DFT results

With DFT (r2SCAN), we obtain for the (110) surface of Fr2Ni3S4 (space group Fmmm) (10.1 Å film) a largest atomic spin magnetic moment of 0.727 μ_B. Calculations on the (0 1 0) surface of potassium tetrafluoromanganate(III) (space group P21/c) (3.8 Å thin film) with PBEsol+U yield a largest atomic spin magnetic moment of 3.791 μ_B. Calculations on a neutral Ru-on-Fe antisite (site 1 of 3) in Sr4RuFe3O12 (space group P4/mmm) (40-atom cell) with optPBE-vdW yield a largest atomic spin magnetic moment of 3.219 μ_B. With SOGGA, we obtain for KNaO6Ru2 (space group C2/c) (remark: not the ground state) a largest atomic spin magnetic moment of 0.598 μ_B. With DFT (r2SCAN), we obtain for CuMg5O6 (space group C2/m) a largest atomic spin magnetic moment of 0.679 μ_B. Calculations on a sheet of CdCl2-type CoCl2 (space group R-3m) (2 layers) with mTASK yield a largest atomic spin magnetic moment of 2.745 μ_B. Calculations on the (1 1 0) surface of NiO4Ta (space group I41md) (11.6 Å thin film) with r2SCAN+rVV10 yield a largest atomic spin magnetic moment of 1.054 μ_B. Calculations on the (10-10) surface of Br6CrLiRb2 (space group P-3m1) (6.3 Å thin film) with r2SCAN+rVV10 yield a largest atomic spin magnetic moment of 2.948 μ_B.